Compound  System  Method  Remark  Highest filled level relative to the wurtzite phase's (aligned at the anions) [eV]  Lowest empty level relative to the wurtzite phase's (aligned at the anions) [eV]
rock salt AlN with Be on 8.33% of the cation sites and Si on 8.33% of the cation sites  stress-free, one quasi-random Al40Be4Si4N48 cell  HSE06 on r²SCAN+rVV10 geometries  not checked against measurements  0.56  0.52
h-BN-like BeO with 50% Zn substitution on the cation sublattice, layers constrained to be planar  relaxed lattice parameters and positions (zero stress), one Be24Zn24O48 SQS, no configurational averaging  HSE06 on r²SCAN+rVV10 geometries  not checked against measurements  0.11  -0.13
ZnO, layered hexagonal, buckling suppressed by constraint, Hf dopant on 4.17% and compensating V_cation on 4.17% of cation sites  relaxed lattice parameters and positions (zero stress), one Zn44Hf2O48 SQS, no configurational averaging  HSE06 on r²SCAN+rVV10 geometries  not checked against measurements  -0.28  0.03